Computed values

At the r2SCAN ΔSCF on r2SCAN+rVV10 geometries level, a surface Mo atom (bonded to 10 Mo, and to N of the adsorbate; 0.1 Å above the adsorbate-free surface's top heavy atom) beside intact adsorbed SiH2(NMe2)2 on pristine Mo(110) (coverage = 0.89/nm2) (remark: its lab check passed, but had no case like this) shows a core-level Mo 3d5/2 binding energy (from the Fermi level, calibrated to one measured line) of 227.85 eV, a core-level Mo 3d5/2 binding-energy shift (relative to the substrate's own line) of -0.05 eV, an initial-state part of the Mo 3d5/2 shift (relative to the substrate's own line) of 0.10 eV and a final-state (screening) part of the Mo 3d5/2 shift (relative to the substrate's own line) of -0.15 eV.